{"compound": "verbeekite (PdSe2)", "system": "V_Se×, Se-rich limit", "method": "DFT-r2SCAN", "formation energy [eV]": 2.15}
{"compound": "Cs2ZrF6", "space_group": "P-3m1", "system": "F vacancy", "method": "r²SCAN with HSE06 band edges", "no. of unpaired electrons for defect charge +1": 0.00, "no. of unpaired electrons for defect charge 0": 1, "no. of unpaired electrons for defect charge -1": 0.00}
{"compound": "Pb0.943Cd0.057Se", "space_group": "Fm-3m", "system": "random substitutional alloy", "method": "DFT-HSE06", "computed band gap Eg [eV]": 0.91}
{"compound": "β-Si3N4", "system": "potassium interstitial migration, +1 charge state", "method": "DFT-HSE06", "migration energy (Em) parallel to [0 0 1] [eV]": 0.09}